Relaxed structures from a DFT study of an N vacancy near the interface of Al2SiO5 on GaN(0001)

They can include metastable forms and reference structures, such as a clean host or a free molecule. Learned potentials proposed many of the starting structures, and made any amorphous part.

A periodic cell (Al60Ga150H8N149O152Si30, charge -3), relaxed in HSE06:
549
Lattice="11.037 11.47 0 -11.92 11.47 0 0.5053 -0.5656 23.5528" pbc="T T T"
N -6.516 6.292 -0.001
N 4.907 6.351 0.043
N 3.148 12.396 0.047
N 0.469 1.656 0.083
N -3.402 5.548 0.095
Ga 1.158 7.776 0.146
N -4.232 8.617 0.084
N 7.246 8.59 0.078
N -10.487 10.134 0.068
N -2.099 10.861 0.07
N 9.383 10.856 0.11
N -8.344 12.411 0.056
N 0.02 13.115 0.067
N 2.252 15.429 0.105
N -3.863 17.026 0.107
N -1.633 19.307 0.091
N 2.643 4.007 0.165
Ga -3.449 12.177 0.491
Ga 8.009 12.172 0.521
Ga -6.55 12.995 0.507
Ga 4.943 12.956 0.471
Ga -1.555 6.036 0.596
Ga -4.767 6.826 0.628
Ga -5.621 9.837 0.584
Ga 5.887 9.864 0.581
Ga 2.772 10.505 0.589
Ga -8.666 10.574 0.615
Ga -4.366 15.206 0.561
Ga 7.135 15.21 0.563
Ga -7.473 16.046 0.622
Ga 4.071 15.981 0.574
Ga 0.977 16.759 0.645
Ga -2.059 17.467 0.632
Ga 3.192 19.009 0.555
Ga -0.806 2.98 0.681
Ga 1.314 5.39 0.737
Ga 3.541 7.665 0.683
Ga -2.441 9.026 0.687
Ga -0.292 11.294 0.682
Ga -11.812 11.383 0.736
Ga 1.797 13.638 0.688
Ga -9.688 13.703 0.714
Ga -1.232 14.448 0.651
Ga -5.268 18.299 0.661
Ga 0.146 19.799 0.678
Ga -2.982 20.538 0.748
N -3.881 3.733 2.534
N -5.629 9.877 2.547
N -3.443 12.147 2.48
N 8.032 12.144 2.506
N -6.519 12.912 2.493
N 4.964 12.912 2.474
N -4.315 15.2 2.533
N -0.794 2.954 2.63
N -1.65 6.02 2.581
N -4.755 6.802 2.59
N -7.861 7.557 2.551
N -2.514 9.078 2.623
N 5.871 9.883 2.557
N -8.718 10.608 2.577
N 2.77 10.609 2.568
N -0.331 11.36 2.618
N -9.621 13.639 2.645
N 1.854 13.657 2.618
N -1.225 14.438 2.601
N -7.403 15.963 2.599
N 4.072 15.962 2.554
N 0.99 16.76 2.596
N -2.084 17.499 2.59
N -5.177 18.268 2.619
N 0.124 19.797 2.611
N 1.425 5.217 2.737
N 3.694 7.564 2.702
N 0.585 8.298 2.663
N -11.821 11.369 2.658
N -2.965 20.559 2.666
Ga 2.757 3.974 3.241
Ga -3.415 5.526 3.174
Ga -6.524 6.281 3.167
Ga 4.97 6.276 3.232
Ga 1.885 7.053 3.208
Ga -1.141 7.805 3.194
Ga -4.292 8.587 3.183
Ga 7.157 8.586 3.225
Ga -7.39 9.334 3.185
Ga 4.092 9.35 3.216
Ga 1.008 10.043 3.192
Ga -10.472 10.111 3.249
Ga -2.104 10.869 3.194
Ga 9.353 10.89 3.24
Ga -5.194 11.654 3.168
Ga 6.274 11.656 3.181
Ga -8.27 12.387 3.207
Ga 3.204 12.376 3.18
Ga 0.093 13.136 3.231
Ga -3.003 13.921 3.17
Ga 8.467 13.928 3.184
Ga -6.085 14.696 3.174
Ga 5.394 14.689 3.159
Ga 2.315 15.453 3.188
Ga -0.771 16.22 3.217
Ga -3.865 16.984 3.195
Ga 1.447 18.524 3.242
Ga -1.642 19.276 3.246
Ga 0.534 1.696 3.27
Ga -0.344 4.754 3.25
N -2.556 2.453 5.149
N -3.434 5.516 5.147
N -6.531 6.284 5.134
N -5.193 11.646 5.137
N 6.284 11.651 5.15
N -2.989 13.924 5.135
N -6.072 14.686 5.141
N 5.394 14.694 5.128
N 0.543 1.683 5.222
N 2.767 3.958 5.211
N -0.349 4.742 5.207
N 4.977 6.265 5.195
N 1.889 7.042 5.218
N -1.219 7.815 5.191
N -4.318 8.589 5.151
N 7.166 8.588 5.184
N -7.403 9.343 5.153
N 4.087 9.364 5.188
N -10.485 10.113 5.201
N 0.999 10.126 5.191
N -2.108 10.883 5.158
N 9.37 10.883 5.191
N -8.279 12.386 5.173
N 3.197 12.402 5.155
N 0.101 13.159 5.19
N 2.307 15.455 5.155
N -0.769 16.222 5.168
N -3.857 16.984 5.16
N 1.431 18.527 5.191
N -1.645 19.291 5.196
Ga 0.099 -0.098 5.84
Ga 2.319 2.192 5.829
Ga -0.792 2.967 5.8
Ga -3.879 3.733 5.761
Ga 4.525 4.493 5.798
Ga 1.439 5.261 5.781
Ga -1.662 6.037 5.775
Ga -4.764 6.797 5.753
Ga 6.725 6.792 5.788
Ga -7.829 7.56 5.794
Ga 3.651 7.56 5.785
Ga 0.566 8.33 5.78
Ga -2.542 9.088 5.774
Ga 8.93 9.093 5.806
Ga -5.638 9.858 5.778
Ga 5.837 9.866 5.805
Ga -8.716 10.609 5.825
Ga 2.752 10.618 5.814
Ga -0.336 11.365 5.808
Ga -3.425 12.146 5.781
Ga 8.042 12.154 5.801
Ga -6.519 12.915 5.781
Ga 4.951 12.92 5.776
Ga 1.873 13.67 5.794
Ga -1.225 14.434 5.777
Ga -4.312 15.196 5.768
Ga 4.074 15.973 5.763
Ga 0.997 16.733 5.791
Ga -2.093 17.497 5.782
Ga 0.12 19.805 5.833
N -3.878 3.728 7.724
N 1.438 5.262 7.748
N -1.652 6.033 7.729
N -4.776 6.796 7.714
N 6.719 6.796 7.742
N -7.833 7.56 7.745
N 3.658 7.562 7.749
N -2.552 9.096 7.743
N -5.652 9.866 7.74
N -3.421 12.154 7.74
N -6.534 12.924 7.735
N 4.942 12.929 7.731
N -1.221 14.444 7.736
N -4.312 15.198 7.728
N 4.062 15.979 7.722
N 0.997 16.743 7.743
N -2.083 17.505 7.73
N 0.089 -0.105 7.81
N 2.307 2.188 7.803
N -0.783 2.963 7.755
N 4.513 4.501 7.753
N 0.569 8.357 7.768
N 8.936 9.091 7.764
N 5.837 9.869 7.763
N -8.73 10.608 7.796
N 2.751 10.617 7.791
N -0.356 11.374 7.789
N 8.056 12.153 7.756
N 1.864 13.673 7.775
N 0.129 19.824 7.79
Ga -0.325 4.756 8.342
Ga -3.429 5.532 8.296
Ga -1.201 7.825 8.336
Ga -4.321 8.578 8.347
Ga -5.198 11.66 8.339
Ga -3.862 16.997 8.311
Ga 0.524 1.689 8.4
Ga -2.544 2.469 8.375
Ga 2.753 3.998 8.384
Ga -6.531 6.278 8.391
Ga 4.949 6.28 8.395
Ga 1.891 7.056 8.355
Ga 7.159 8.58 8.371
Ga -7.404 9.323 8.422
Ga 4.072 9.326 8.417
Ga 0.989 10.132 8.446
Ga -2.126 10.864 8.412
Ga 9.348 10.866 8.432
Ga 6.275 11.666 8.351
Ga -8.273 12.385 8.415
Ga 3.198 12.39 8.401
Ga 0.084 13.16 8.379
Ga -2.979 13.937 8.367
Ga -6.09 14.709 8.366
Ga 5.38 14.715 8.353
Ga 2.313 15.47 8.38
Ga -0.763 16.224 8.351
Ga 1.45 18.524 8.387
Ga -1.644 19.291 8.367
Ga -10.487 10.133 8.478
N -3.411 5.547 10.226
N -3.843 17.013 10.239
N -2.532 2.489 10.339
N -0.314 4.752 10.3
N 1.897 7.053 10.297
N -1.175 7.813 10.281
N -4.34 8.568 10.292
N 7.144 8.57 10.314
N -5.204 11.694 10.266
N 6.268 11.7 10.278
N -2.968 13.959 10.333
N -6.097 14.728 10.314
N 5.369 14.736 10.303
N -0.751 16.224 10.305
N 1.451 18.524 10.323
N -1.613 19.282 10.307
N 0.504 1.687 10.368
N 2.741 4 10.357
N 4.944 6.256 10.358
N -7.408 9.296 10.378
N 4.073 9.3 10.375
N -2.17 10.858 10.401
N 9.305 10.86 10.414
N -8.276 12.382 10.388
N 3.194 12.389 10.374
N 0.061 13.163 10.35
N 2.298 15.476 10.353
N 4.495 17.728 10.355
N -10.503 10.169 10.498
N 0.976 10.175 10.473
Ga -3.883 3.794 10.839
Ga -1.649 6.041 10.825
Ga -2.088 17.507 10.848
Ga 2.29 2.204 10.882
Ga 1.433 5.303 10.929
Ga -4.762 6.779 10.877
Ga 6.719 6.776 10.884
Ga 0.581 8.322 10.906
Ga -5.632 9.883 10.891
Ga 5.84 9.885 10.901
Ga -6.509 12.933 10.938
Ga 4.955 12.94 10.931
Ga 1.844 13.676 10.872
Ga -4.318 15.26 10.855
Ga 0.138 19.79 10.948
Ga -0.779 3.006 10.966
Ga 4.501 4.503 11.025
Ga -2.568 9.014 10.985
Ga 8.909 9.02 11.01
Ga -0.434 11.407 11.036
Ga -3.478 12.185 10.959
Ga 7.994 12.187 10.975
Ga -1.218 14.476 10.967
Ga 4.056 15.976 11.034
Ga 0.991 16.769 10.954
Ga -7.842 7.521 11.104
Ga 3.634 7.521 11.087
Ga -8.662 10.59 11.11
Ga 2.811 10.591 11.094
Ga 11.037 11.407 11.058
H -2.474 8.638 12.468
H -2.883 20.141 12.497
O 6.017 10.345 12.613
O -5.489 10.351 12.603
O 2.233 2.097 12.745
O -3.918 3.841 12.685
O -1.694 5.674 12.674
O -4.639 6.417 12.668
O 0.946 8.186 12.713
O 1.78 13.589 12.734
O -4.347 15.308 12.704
O -2.126 17.15 12.694
O -5.061 17.891 12.673
O 1.182 5.458 12.829
O -3.579 12.572 12.83
O 7.892 12.575 12.844
O -6.459 13.291 12.798
O 4.996 13.307 12.788
O 0.497 19.647 12.765
O -0.415 0.39 12.909
O -0.375 3.164 12.874
O 4.172 4.156 12.893
O 3.559 7.085 12.866
O -8.187 10.444 12.879
O 3.308 10.464 12.86
O -0.842 11.864 12.893
O -0.823 14.64 12.874
O 3.71 15.648 12.909
O 0.738 16.929 12.855
O 3.104 18.556 12.883
Al -4.81 13.745 13.423
Al 6.65 13.753 13.406
Al 0.611 1.782 13.504
Al -0.34 4.844 13.451
Al -3.29 5.442 13.479
Al 0.169 13.263 13.503
Al -0.784 16.31 13.484
Al -3.723 16.912 13.5
Al -8.051 13.713 13.594
Al 3.409 13.729 13.596
Al 2.155 6.647 13.762
Al 1.694 18.138 13.786
Al -2.421 11.675 13.884
Al 9.046 11.694 13.924
O -3.342 10.112 13.972
O 8.143 10.117 14.016
Si 0.548 8.818 14.141
Si -5.026 10.088 14.084
Si 6.458 10.09 14.101
Si 0.101 20.296 14.192
Al -5.116 7.053 14.274
Al 6.367 7.052 14.277
Si 4.288 4.764 14.418
O -0.987 8.905 14.43
O -10.15 10.21 14.429
O 1.338 10.195 14.398
Si -8.613 10.803 14.372
Si 2.865 10.81 14.352
Si 3.822 16.252 14.439
O -1.43 20.365 14.495
O -3.344 7.062 14.595
O -5.529 8.657 14.607
O 5.958 8.656 14.621
O -8.46 12.37 14.635
O 2.981 12.379 14.615
O -3.783 18.523 14.612
O 5.566 5.604 14.812
Al -2.64 8.66 14.826
O 5.103 17.091 14.827
O -2.762 4.505 14.863
Al 8.828 8.656 14.861
O -3.158 15.97 14.873
O 2.956 5.504 15.047
O 1.145 7.533 15.025
O -4.815 13.885 15.095
O 6.607 13.906 15.07
O -7.816 14.727 15.116
O 3.619 14.743 15.127
O 2.5 17.003 15.094
O 0.706 19.021 15.087
O 0.775 1.681 15.17
O -0.306 5.256 15.217
O -5.441 11.184 15.16
O 6.036 11.194 15.166
O 0.323 13.212 15.176
O -0.72 16.728 15.255
O -2.216 12.241 15.467
O 9.241 12.262 15.505
O -7.929 10.279 15.825
O 3.553 10.305 15.807
Si -1.726 4.761 15.994
Si -2.145 16.241 16.023
Al 0.094 6.746 16.39
O -2.871 9.319 16.37
O 8.602 9.263 16.423
Al -0.349 18.239 16.45
Al 1.049 0.792 16.559
Al -6.306 11.107 16.648
Al 0.605 12.31 16.557
Si -5.266 13.911 16.59
Si 6.188 13.914 16.571
O -1.359 3.351 16.75
Al 5.175 11.134 16.655
Al -8.326 13.868 16.722
O 0.763 10.598 16.818
O -6.628 12.985 16.825
O 4.813 13.009 16.814
Al 3.15 13.903 16.751
O -1.812 14.86 16.842
O 1.794 3.492 16.864
Al 2.793 5.034 16.923
O -1.778 6.103 16.935
O -10.707 10.552 16.859
O -2.206 17.601 16.944
Al -2.453 12.8 17.035
O 1.331 14.993 16.954
Al 2.339 16.536 16.967
Al 9.017 12.907 17.06
O -5.361 15.352 17.244
O 6.13 15.362 17.22
O 1.483 6.184 17.316
O -0.321 8.167 17.304
Al 2.649 10.659 17.347
O -9.241 12.433 17.278
O 2.227 12.468 17.287
Al -8.822 10.634 17.377
O 1.025 17.666 17.421
O -0.756 19.627 17.433
O 7.257 13.041 17.496
O -4.163 13.09 17.547
Al 0.251 3.225 17.597
O 3.917 6.557 17.571
O 3.974 3.855 17.744
O 6.737 6.745 17.71
O -4.761 6.758 17.748
Al -0.213 14.715 17.68
O 3.448 18.09 17.685
O -0.146 1.387 17.847
Si -3.331 9.71 17.811
Si 8.146 9.727 17.847
O -4.941 10.153 17.774
O 6.534 10.16 17.79
O 3.551 15.374 17.755
Si 0.396 9.424 17.898
O -0.624 12.867 17.866
Si -0.046 20.906 17.99
O 2.031 9.059 18.085
Al -3.033 6.7 18.246
O -9.45 9.064 18.206
O -7.269 10.803 18.197
O 4.2 10.815 18.185
O -2.558 11.204 18.235
O 8.927 11.202 18.244
Al -3.481 18.211 18.23
Al 2.461 7.336 18.32
Si -6.156 6.901 18.521
Si 5.321 6.851 18.457
Al 1.978 18.803 18.46
Al -6.416 15.537 18.616
Al 5.108 15.564 18.609
O -3.015 8.434 18.75
O 8.448 8.449 18.807
O -0.156 4.092 19.016
O 4.925 8.267 19.121
O -0.241 10.194 19.122
O -0.597 15.571 19.135
O -2.264 2.5 19.197
O -2.644 5.249 19.235
O -6.506 8.315 19.241
Al 5.383 9.978 19.175
Al -6.045 10.067 19.219
O -0.663 21.715 19.202
Al -1.161 11.614 19.26
Al 10.304 11.668 19.255
O -3.057 16.795 19.264
Al -4.401 13.239 19.426
Al 7.132 13.231 19.391
O -2.767 14.035 19.442
O 5.333 5.584 19.519
Si -1.674 4.031 19.581
O 5.764 14.301 19.637
O 4.911 17.071 19.555
O -5.757 14.302 19.672
Si -2.141 15.563 19.654
O 2.053 6.917 19.871
O -4.864 11.595 19.999
O 6.743 11.612 20.039
O 1.622 18.423 20.054
O -0.781 0.911 20.921
O -1.25 12.389 20.895
O 5.397 9.984 21.001
O -6.172 10.041 21.076
O -1.339 3.694 21.189
O -0.053 5.931 21.222
O 2.947 9.143 21.241
O 1.239 11.086 21.228
O 1.439 2.615 21.333
O -2.149 7.413 21.273
O 0.189 8.661 21.349
O -3.498 9.873 21.337
O -10.184 11.104 21.334
O 7.307 13.604 21.294
O 0.977 14.038 21.334
O -1.774 15.29 21.281
O 1.878 16.197 21.336
O -2.53 18.746 21.334
O 2.239 4.858 21.401
Si 2.315 6.549 21.407
O -5.173 7.538 21.386
O 6.328 7.505 21.353
O -8.575 9.037 21.388
O 8.062 9.801 21.364
O -4.266 13.527 21.358
O 4.183 14.15 21.41
O -7.351 14.254 21.449
Al -5.839 5.907 21.539
O 3.994 6.736 21.518
Si -4.77 10.82 21.493
Si 6.788 10.764 21.459
Si -5.71 14.481 21.548
Si 5.824 14.454 21.503
O -5.258 16.023 21.524
O 6.234 16.004 21.5
O -0.125 17.508 21.507
Si 1.945 17.829 21.514
O 3.581 18.167 21.524
O -0.222 20.123 21.481
Al -2.003 2.112 21.641
Al 0.427 4.289 21.634
Al 5.59 5.923 21.591
Al -6.892 8.455 21.582
Al 4.562 8.483 21.634
Al -2.488 13.628 21.551
Al 0.03 15.696 21.618
Al 7.913 8.097 21.734
Al -3.586 8.171 21.75
Al 0.864 1.036 21.775
Si -0.636 7.308 21.798
Si -9.974 9.601 21.849
Si 1.499 9.569 21.778
Al 0.39 12.445 21.765
Al 2.612 14.678 21.814
Al 3.002 3.354 21.869
Si -1.047 18.785 21.892
H -2.929 5.003 22.628
H -1.573 10.206 22.608
H 9.886 10.213 22.645
H 3.58 11.798 22.583
H -7.904 11.85 22.592
H -3.41 16.485 22.642
N 6.765 11.148 23.222
N -4.764 11.148 23.261
N -2.464 13.405 23.441
N -5.636 14.202 23.442
N 5.885 14.165 23.404
N 1.869 17.991 23.396
N -2.031 1.897 23.493
N 0.133 4.089 23.519
N -0.636 7.244 23.543
N -6.855 8.753 23.528
N 4.71 8.84 23.508
N 1.52 9.572 23.515
N -0.235 15.635 23.542
